Computed values

| compound | space group | case | theory | theoretical band gap [eV] | experiment |
|---|---|---|---|---|---|
| Pb3S2Se | C2/m | (100) facet, 19.3 Å film | HSE06 | 1.01 | - |
| MgZnO2 | P3m1 | (11-20) facet, 8.2 Å film | HSE06@PBE | 3.91 | Mg0.5Zn0.5O (alloy): band gap 4.5 eV (film, metastable solid solution) |